First-principles data

1. IrGe2 (space group Fm-3m), (110) surface, 12.5 Å film: DFT (r2SCAN) (remark: doubtful) density of states within about 0.2 eV of the Fermi level 0.339 states/eV per atom
2. BaSr2ReO6 (space group I4/m): DFT (PBEsol) net magnetic moment 0.1 μB per atom
3. CsRbMgI₄ (space group I4mm, tetragonal): r2SCAN+rVV10 formation energy -1.7 eV per atom
4. Pt4Ni4Ge5Si3 (space group Cm), neutral Pt-on-Ge antisite (site 1 of 4), 32-atom cell: mBEEF density of states within about 0.4 eV of the Fermi level 0.332 states/eV per atom
5. ZrMgLi$_{2}$Se$_{3}$S (space group Pm): hybrid DFT (HSE06) (remark: doubtful: it includes the strain energy of another functional's geometry) energy of mixing from Li2MgZrSe4 and Li2MgZrS4 in the P2/m structure 10.94 meV/atom
6. RuNaRb$_{2}$F$_{6}$ (space group Fm-3m), (110) surface plane, 6.0 Å film: r2SCAN+D3(BJ) ionization potential 4.2 eV
7. Al$_{3}$Ag$_{8}$ (space group C2/m), (001) surface plane, 10.1 Å film: hybrid DFT (HSE06) work function 4.1 eV
8. MnTe$_{2}$ (space group P-3m1): DFT-LDA net magnetic moment 0.8 μB per atom